## Cr2GeS4 (Fd-3m)
r2SCAN results
Cr 3d partial density of states at the Fermi level per eV per Cr atom: 0.48
Ge 4s partial density of states at the Fermi level per eV per Ge atom: 0.21
Ge 4p partial density of states at the Fermi level per eV per Ge atom: 0.21
S 3p partial density of states at the Fermi level per eV per S atom: 0.22

## RbPb2LaCl8 (Pmmm)
r2SCAN+rVV10 results
dNN(Pb–Cl): 2.84 Å
dNN(La–Cl): 2.89 Å
dNN(Rb–Cl): 3.15 Å

## Al₅PdZr (P4/mmm)
r2SCAN results
absorptive part of the interband relative permittivity at 3 eV: 16
absorptive part of the interband relative permittivity at 5 eV: 11

## chalcopyrite GaLiTe₂
r2SCAN+rVV10 results
modulus of the gallium nuclear quadrupole coupling e²Qq/h: 1.75 MHz
frequency of the uppermost Ga NQR line: 0.874 MHz
Te-site Vzz: -38.6 ×10²¹ V/m²
(Vxx − Vyy)/Vzz at the Te site: 0.75

## Ga₄Sc₅ (C2/m)
r2SCAN results
absorptive part of the interband relative permittivity at 0.5 eV: 52
absorptive part of the interband relative permittivity at 0.75 eV: 50
absorptive part of the interband relative permittivity at 1 eV: 47
absorptive part of the interband relative permittivity at 1.25 eV: 28
absorptive part of the interband relative permittivity at 1.5 eV: 19
absorptive part of the interband relative permittivity at 2 eV: 12

## CuZr₂Ge₄ (Cmcm)
r2SCAN results
elastic constant C11: 221 GPa
elastic constant C12: 78.6 GPa
elastic constant C13: 78.6 GPa
elastic constant C22: 179 GPa
elastic constant C23: 80.5 GPa
elastic constant C33: 231 GPa

## TlGeClF₆ (P1)
r2SCAN results
calculated E_gap: 1.8 eV

## Ba2LaAl2As4 (C2/m)
r2SCAN+rVV10 results
bare intraband plasma frequency ħω_p: 2.45 eV
minimum unscreened plasma energy over polarizations: 1.39 eV
first (lowest) plasmon energy: 12.15 eV
total solar absorptance of an opaque surface: 67 %
fraction of daylight transmitted by a 10-nm-thick film: 50 %
hyperbolic window width: 0.13 eV

## Al₂Rh₃Sr (P6/mmm)
r2SCAN results
Re(ε) at 633 nm: -9.1
imaginary permittivity ε″ at 633 nm: 11

## Mo₂Sc₂Ge₂C (C2/m)
r2SCAN results
⟨V_Bader⟩(Sc): 11.2 Å^3
⟨V_Bader⟩(Mo): 17.0 Å^3
⟨V_Bader⟩(Ge): 22.3 Å^3
⟨V_Bader⟩(C): 14.2 Å^3

## Bi₂Ga₂Ba (I4/mmm)
r2SCAN+rVV10 results
Drude plasma frequency: 5.40 eV
RMS Fermi velocity: 10.4 ×10⁵ m/s
λ × ρ0: 18.5 ×10⁻¹⁶ Ω m²
lowest plasma frequency ωp: 1.03 eV
largest principal value of ωp: 6.58 eV
best-axis ρλ: 12.6 ×10⁻¹⁶ Ω m²

## Ga₄PtNiY₂ (Amm2)
r2SCAN results
Ni-site Vzz: 3.08 ×10²¹ V/m²
(Vxx − Vyy)/Vzz at the Ni site: 0.48
modulus of the nickel nuclear quadrupole coupling e²Qq/h: 12.1 MHz
frequency of the uppermost Ni NQR line: 6.25 MHz

## Ca2CuAu4Ge3 (P-4m2)
r2SCAN results
bandgap calculated with spin–orbit coupling (SOC): 0.00 eV

## MnCsP₆O₁₈ (P1̄)
r2SCAN+U results
effective valence band density of states (300 K): 8e+20 cm⁻³
valence-band separation Ev1 − Ev2 within the VBM spin channel: 0.00 eV
energy separation between the spin-up and spin-down valence-band maxima: 0.17 eV

## Bi₂In₆Pt (P6̄2m)
r2SCAN+rVV10 results
dNN(Pt–In): 2.84 Å
dNN(In–Bi): 3.12 Å

## SnP₇ (P2₁/c)
r2SCAN results
formation energy: 0.0 eV per atom

## Al₃PdRu₂ (Cmmm)
r2SCAN results
Ru 4d partial density of states at the Fermi level per eV per Ru atom: 0.33
Pd 4d partial density of states at the Fermi level per eV per Pd atom: 0.068
Al 3p partial density of states at the Fermi level per eV per Al atom: 0.10

## PbEu(OH)2Br2 (Cm)
r2SCAN results
electron m* (∥ a): 0.45 mₑ
conduction-band effective mass along b: 0.65 mₑ
effective electron mass along c*: 15 mₑ

## AlGa₂Rh (Cmcm)
r2SCAN results
Drude plasma frequency: 4.53 eV
RMS Fermi velocity: 6.58 ×10⁵ m/s
λ × ρ0: 16.9 ×10⁻¹⁶ Ω m²
lowest plasma frequency ωp: 3.71 eV
largest principal value of ωp: 4.94 eV
best-axis ρλ: 14.9 ×10⁻¹⁶ Ω m²

## Ac₂LiCsS₄ (Cmcm)
r2SCAN+rVV10 results
formation energy: -2.2 eV per atom

## AlBa₂SbTe₅ (Cmc2₁)
r2SCAN+rVV10 results
electron m* (∥ a): 0.16 mₑ
electron effective mass along c: 1.1 mₑ
conduction-band effective mass along b: 2.2 mₑ

## Y2CrO6 (C2/c)
r2SCAN results
bulk modulus B0: 126 GPa

## AlGa₄Ba₂ (P2₁/m)
r2SCAN results
mean atoms-in-molecules (AIM) charge on Ba: 1.14 e
mean atoms-in-molecules (AIM) charge on Ga: -0.66 e
mean atoms-in-molecules (AIM) charge on Al: 0.35 e

## C₁₆H₁₄O₂S (P1̄)
HSE06 results
calculated E_gap: 2.4 eV